Computed values

wurtzite Al0.75Sc0.25N with Ca on 2.08% of the cation sites and O on 2.08% of the anion sites, stress-free, one quasi-random Al35Sc12CaN47O cell | r2SCAN+rVV10 | effective coordination number of aluminum 4.0 | mean Al bond length 1.902 Å | effective coordination number of scandium 4.0 | mean Sc bond length 2.073 Å | effective coordination number of calcium 4.0 | mean Ca bond length 2.224 Å
La-substituted AlN in the layered hexagonal phase, kept flat, with La at 8.33% cation-site occupancy, clamped to the wurtzite phase's (0001) plane at +1% biaxial strain, one quasi-random Al44La4N48 cell | r2SCAN+rVV10 | effective coordination number of aluminum 3.6 | mean Al bond length 1.851 Å | effective coordination number of lanthanum 4.2 | mean La bond length 2.274 Å | effective coordination number of nitrogen 3.3 | mean N bond length 1.850 Å
antipolar orthorhombic (Pbca) ZrO2 doped with 6.25 cat.% Al, charge-compensated by oxygen vacancies on 1.56% of the O sites, clamped to the polar phase's (111) plane at +3% biaxial strain, in its own lowest orientation, one quasi-random Zr30Al2O63 cell | r2SCAN+rVV10 | effective coordination number of aluminum 4.0 | mean Al bond length 1.847 Å | effective coordination number of zirconium 6.6 | mean Zr bond length 2.157 Å | effective coordination number of oxygen 3.2 | mean O bond length 2.133 Å
tetragonal (P42/nmc) ZrO2 co-doped with 3.12 at.% Al and 3.12 at.% Ta (cation basis), stress-free, one quasi-random Zr30AlTaO64 cell | r2SCAN+rVV10 | effective coordination number of aluminum 4.0 | mean Al bond length 1.832 Å | effective coordination number of zirconium 6.5 | mean Zr bond length 2.147 Å | effective coordination number of tantalum 5.2 | mean Ta bond length 1.981 Å